## alpha-gallium oxide, Zr replacing Ga, charge +1
DFT-PBEsol results
interatomic separation r(Zr-O) for the 3 O atoms closest to Zr: 2.01 Å
radial force constant kr between Zr and each of its 3 nearest O neighbours: 11.9 eV/Å²
zirconium–oxygen separation for the 4th to 6th closest neighbouring oxygen atoms: 2.16 Å
Zr–O stretching force constant for the 4th to 6th nearest O atoms: 4.3 eV/Å²